alpha-cristobalite SiO2 (101) surface bearing 4.9 F per square nanometre, ligand transfer F* + SiHCl(CH3)2 → Cl* + SiHF(CH3)2, which hands Cl to a top Si atom (originally bonded to 3 O and 1 F), periodic surface cell, 1.63 nm² in area; r2SCAN+rVV10 (remark: not checked against measurements); pre-reaction adsorption energy, negative for a bound state -0.41 eV; ΔE_rxn (separated reactants → separated products) 0.14 eV; energy of the adsorbed product state with respect to the separated reactants -0.15 eV; E_des(product) 0.29 eV
Ge(111) with one Cl on each top Ge atom, etch step H(g) → H (on its neighbour Ge), with none of the surface's bonds parted (the first reaction of H• near the Ge-Ge back bond of (*Ge)3GeCl), periodic surface cell, 1.25 nm² in area; HSE06-D3(BJ)//r2SCAN+rVV10 with a CCSD(T) cluster correction (remark: not checked against measurements); pre-reaction adsorption energy, negative for a bound state -0.01 eV
Si(100)-(2×1), with one F on each dimer atom, etch step (*Si)2(*SiF)SnF + HF(g) → (*Si)2SnF2 + *SiHF (HF breaking the Sn-Si dimer bond; Sn in place of the reacting Si atom), 1.18 nm² cell; HSE06-D3(BJ)//r2SCAN+rVV10 (remark: not checked against measurements); pre-reaction adsorption energy (negative = favorable) -0.27 eV; energy of the product state with respect to the non-interacting reactants -0.39 eV
H-terminated Si0.5Ge0.5(100)-(2×1) with one H per dimer atom, reaction Si-H* + SiH(NMe2)3 → Si-SiH(NMe2)2* + HNMe2 (ligand exchange on a hydrogen-ended surface), slab model with a 1.22 nm² lateral cell; r2SCAN+rVV10 (remark: not checked against measurements; one random arrangement of the alloy); adsorption energy prior to reaction, negative for binding -0.58 eV; ΔE_rxn from the separated reactants to the separated products 0.12 eV; pre-desorption reaction energy, from separated reactants to adsorbed products 0.26 eV
(0001) surface of β-Si3N4 covered by 6.0 NH2 and 6.0 NH per nm², reaction N-Hf(NEtMe)3* + N2H4 → N-Hf(NEtMe)2(NHNH2)* + HNEtMe (co-reactant's ligand exchange; following N-H* + Hf(NEtMe)4 → N-Hf(NEtMe)3* + HNEtMe; the grafted Hf is bonded to one NH and one NH2 of the surface), slab model with a 1.50 nm² lateral cell; RPBE//r2SCAN+rVV10 (remark: not checked against measurements); adsorption energy prior to reaction, negative for binding -0.35 eV; ΔE_rxn from the separated reactants to the separated products -0.62 eV; reaction energy ΔE, separated reactants → separated products, at the most favorable site found -0.59 eV; pre-desorption reaction energy, from separated reactants to adsorbed products 0.50 eV; energy required to desorb the gaseous product -1.12 eV
H-saturated 4H-SiC(0001), reaction SiHCl(g) + H* → SiH2Cl* (insertion in a surface bond) at a surface Si atom, slab model with a 0.98 nm² lateral cell; rev-vdW-DF2//r2SCAN+rVV10 (remark: not checked against measurements); adsorption energy prior to reaction, negative for binding -0.43 eV; overall reaction energy, from the separated reactants to the product -1.79 eV